At the r2SCAN+rVV10 level, Tl2CuCdCl5 (space group Cmc2_1) shows an EFG tensor eigenvalue V_zz for Cu of 7.66 ×10²¹ V/m², an asymmetry parameter η of the Cu EFG tensor of 0.16, a Cu quadrupolar coupling constant C_Q (absolute value) of 40.8 MHz, a highest-frequency Cu NQR line of 20.5 MHz, an EFG tensor eigenvalue V_zz for Cd of 2.69 ×10²¹ V/m² and an asymmetry parameter η of the Cd EFG tensor of 0.32.

According to r2SCAN+U, Ca2ScWO6 (space group C2/m) has an EFG tensor eigenvalue V_zz for Ca of -1.99 ×10²¹ V/m², an asymmetry parameter η of the Ca EFG tensor of 0.32, a Ca quadrupolar coupling constant C_Q (absolute value) of 1.96 MHz, a highest-frequency Ca NQR line of 0.416 MHz, an EFG tensor eigenvalue V_zz for Sc of 2.90 ×10²¹ V/m² and an asymmetry parameter η of the Sc EFG tensor of 0.42.

According to r2SCAN meta-GGA, ZrCo8Zn3 (space group P3m1) has an EFG tensor eigenvalue V_zz for Zr of -2.07 ×10²¹ V/m², an asymmetry parameter η of the Zr EFG tensor of 0.00, a Zr quadrupolar coupling constant C_Q (absolute value) of 8.81 MHz and a highest-frequency Zr NQR line of 2.64 MHz.

At the r2SCAN meta-GGA level, Sc5Ni2RhIn2 (space group P4/mbm) shows an EFG tensor eigenvalue V_zz for Ni of -3.72 ×10²¹ V/m², an asymmetry parameter η of the Ni EFG tensor of 0.56, a Ni quadrupolar coupling constant C_Q (absolute value) of 14.6 MHz, a highest-frequency Ni NQR line of 7.65 MHz, an EFG tensor eigenvalue V_zz for Rh of -1.28 ×10²¹ V/m² and an asymmetry parameter η of the Rh EFG tensor of 0.00.

At the r2SCAN meta-GGA level, L12 NbIr3 shows an EFG tensor eigenvalue V_zz for Nb of 0.00 ×10²¹ V/m².

According to r2SCAN+rVV10, C12H12N2O6 (space group P-1) has an EFG tensor eigenvalue V_zz for N of -3.22 ×10²¹ V/m², an asymmetry parameter η of the N EFG tensor of 0.91, a N quadrupolar coupling constant C_Q (absolute value) of 1.59 MHz and a highest-frequency N NQR line of 1.55 MHz.

At the r2SCAN meta-GGA level, NASICON-type magnesium titanium phosphate shows an EFG tensor eigenvalue V_zz for Mg of -1.19 ×10²¹ V/m², an asymmetry parameter η of the Mg EFG tensor of 0.00, a Mg quadrupolar coupling constant C_Q (absolute value) of 5.71 MHz, a highest-frequency Mg NQR line of 1.71 MHz, an EFG tensor eigenvalue V_zz for P of -1.70 ×10²¹ V/m² and an asymmetry parameter η of the P EFG tensor of 0.91.

At the r2SCAN+U level, Cu2InIrO6 (space group C2/c) shows an EFG tensor eigenvalue V_zz for Cu of -9.67 ×10²¹ V/m², an asymmetry parameter η of the Cu EFG tensor of 0.86, a Cu quadrupolar coupling constant C_Q (absolute value) of 51.4 MHz, a highest-frequency Cu NQR line of 28.7 MHz, an EFG tensor eigenvalue V_zz for In of 9.88 ×10²¹ V/m² and an asymmetry parameter η of the In EFG tensor of 0.21.